Calculated properties

r²SCAN+U predicts that NiLa2BaO5 (space group P4/nmm) has a calculated density of 6.71 g/cm^3 and a signed distance to the hull of all other phases (positive above) of 50 meV atom⁻¹. r²SCAN predicts that Hf3RbN4 (space group R-3m) has a calculated density of 10.26 g/cm^3, a cohesion energy of 6.49 eV/atom and a D(EF) of 0.153 per eV per atom. r²SCAN gives Cs3Bi7O9Te3 (space group P-3) a calculated density of 6.11 g/cm^3, a signed distance to the hull of all other phases (positive above) of 25 meV atom⁻¹ and a cohesion energy of 3.46 eV/atom. r²SCAN predicts that Pd3Ni5 (space group R-3m) has a calculated density of 10.23 g/cm^3, a signed distance to the hull of all other phases (positive above) of 66 meV atom⁻¹, a cohesion energy of 4.39 eV/atom and a D(EF) of 1.03 per eV per atom. r²SCAN+U predicts that MnLi2O2 (space group Ibca) has a calculated density of 3.25 g/cm^3 and a signed distance to the hull of all other phases (positive above) of 5 meV atom⁻¹. r²SCAN gives PdLaGe (space group P4/nmm) a calculated density of 7.66 g/cm^3, a cohesion energy of 4.83 eV/atom and a D(EF) of 0.962 per eV per atom. r²SCAN+rVV10 gives Be2Y3B4 (space group P-3m1) a calculated density of 4.50 g/cm^3, a cohesion energy of 5.46 eV/atom and a D(EF) of 0.402 per eV per atom. r²SCAN gives Al6Ni5 (space group Cmcm) a calculated density of 5.50 g/cm^3, a signed distance to the hull of all other phases (positive above) of 4 meV atom⁻¹, a cohesion energy of 4.73 eV/atom and a D(EF) of 0.32 per eV per atom. r²SCAN predicts that La3Se4 (space group I-43d) has a calculated density of 6.45 g/cm^3, a signed distance to the hull of all other phases (positive above) of 18 meV atom⁻¹, a cohesion energy of 5.43 eV/atom and a D(EF) of 0.97 per eV per atom. r²SCAN+D4 predicts that Ac3Ge2C12 (space group P-3m1) has a calculated density of 6.16 g/cm^3, a signed distance to the hull of all other phases (positive above) of 35 meV atom⁻¹ and a D(EF) of 0.28 per eV per atom. r²SCAN predicts that HfAs2 (space group Pnnm) has a calculated density of 9.46 g/cm^3, a signed distance to the hull of all other phases (positive above) of 43 meV atom⁻¹, a cohesion energy of 4.86 eV/atom and a D(EF) of 0.08 per eV per atom. Measurements on Al2O3 (phase not stated) find a density of 3.986 g/cm³ (X-ray) and a cohesive energy of 3076 kJ/mol, or 6.3761 eV per atom (298 K, enthalpy of atomisation at 298.15 K). r²SCAN gives Al2O3 (space group R-3m) a calculated density of 3.12 g/cm^3 and a cohesion energy of 6.17 eV/atom. r²SCAN predicts that Nd4Si2PO8Cl (space group P21/m) has a calculated density of 5.58 g/cm^3 and a signed distance to the hull of all other phases (positive above) of 37 meV atom⁻¹. r²SCAN predicts that Pd2NiCo3 (space group Pm) has a calculated density of 10.12 g/cm^3, a signed distance to the hull of all other phases (positive above) of 69 meV atom⁻¹, a cohesion energy of 4.46 eV/atom and a D(EF) of 0.62 per eV per atom. r²SCAN predicts that GaAl2N3 (space group P3m1) has a calculated density of 4.27 g/cm^3, a signed distance to the hull of all other phases (positive above) of 6 meV atom⁻¹ and a cohesion energy of 5.36 eV/atom. r²SCAN gives AuPt5Ni26Ge31B (space group Pm) a calculated density of 9.32 g/cm^3, a signed distance to the hull of all other phases (positive above) of 30 meV atom⁻¹, a cohesion energy of 4.63 eV/atom and a D(EF) of 0.27 per eV per atom. Experiment gives AuAl (monoclinic B31, P21/m) a density of 10.7 g/cm³. r²SCAN gives AuAl (space group C2/m) a calculated density of 10.48 g/cm^3, a signed distance to the hull of all other phases (positive above) of 56 meV atom⁻¹, a cohesion energy of 3.86 eV/atom and a D(EF) of 0.25 per eV per atom. r²SCAN predicts that TaCa3Si2B3O14 (space group P321) has a calculated density of 4.26 g/cm^3, a signed distance to the hull of all other phases (positive above) of 70 meV atom⁻¹ and a cohesion energy of 6.58 eV/atom. r²SCAN+rVV10 gives SnSrSe2 (space group Fd-3m) a calculated density of 5.19 g/cm^3, a signed distance to the hull of all other phases (positive above) of 73 meV atom⁻¹ and a cohesion energy of 4.05 eV/atom. r²SCAN+U predicts that Ti6Mg2Ba2Li6O19 (space group R-3) has a calculated density of 4.10 g/cm^3 and a signed distance to the hull of all other phases (positive above) of 100 meV atom⁻¹. r²SCAN gives SnCa3O3Te (space group Pmn21) a calculated density of 4.39 g/cm^3, a signed distance to the hull of all other phases (positive above) of 123 meV atom⁻¹ and a cohesion energy of 4.90 eV/atom. r²SCAN predicts that HfBe2Ba2O6 (space group R-3m) has a calculated density of 6.41 g/cm^3, a signed distance to the hull of all other phases (positive above) of 34 meV atom⁻¹ and a cohesion energy of 6.42 eV/atom. r²SCAN+rVV10 gives LiTlZn2S4 (space group I-42m) a calculated density of 4.63 g/cm^3, a signed distance to the hull of all other phases (positive above) of 6 meV atom⁻¹ and a cohesion energy of 3.31 eV/atom. r²SCAN gives Ga2Ti4N3 (space group R-3m) a calculated density of 5.71 g/cm^3, a cohesion energy of 5.73 eV/atom and a D(EF) of 0.325 per eV per atom. r²SCAN+rVV10 predicts that NaSb2Te4 (space group R-3m) has a calculated density of 5.82 g/cm^3, a signed distance to the hull of all other phases (positive above) of 33 meV atom⁻¹, a cohesion energy of 2.71 eV/atom and a D(EF) of 0.38 per eV per atom. r²SCAN predicts that Li2NiAl (space group F-43m) has a calculated density of 3.25 g/cm^3, a signed distance to the hull of all other phases (positive above) of 145 meV atom⁻¹, a cohesion energy of 3.04 eV/atom and a D(EF) of 0.43 per eV per atom. r²SCAN gives RbYTeSe (space group R3m) a calculated density of 4.65 g/cm^3, a signed distance to the hull of all other phases (positive above) of 15 meV atom⁻¹ and a cohesion energy of 4.25 eV/atom. r²SCAN predicts that Pt6Sn5 (space group C2/c) has a calculated density of 13.50 g/cm^3, a signed distance to the hull of all other phases (positive above) of 56 meV atom⁻¹, a cohesion energy of 5.09 eV/atom and a D(EF) of 0.36 per eV per atom. GGA-PBEsol predicts that NbTi3N5 (space group Cmcm) has a calculated density of 5.52 g/cm^3, a signed distance to the hull of all other phases (positive above) of 99 meV atom⁻¹ and a D(EF) of 0.23 per eV per atom. r²SCAN gives MnCo2Sn3 (space group Cmmm) a calculated density of 8.19 g/cm^3, a signed distance to the hull of all other phases (positive above) of 83 meV atom⁻¹, a cohesion energy of 3.75 eV/atom and a D(EF) of 0.32 per eV per atom. rev-vdW-DF2 predicts that K2GeAs2 (space group Ibam) has a calculated density of 3.26 g/cm^3 and a signed distance to the hull of all other phases (positive above) of -12 meV atom⁻¹. LDA predicts that V2TiC2 (space group R-3m) has a calculated density of 5.71 g/cm^3, a signed distance to the hull of all other phases (positive above) of 20 meV atom⁻¹ and a D(EF) of 0.33 per eV per atom.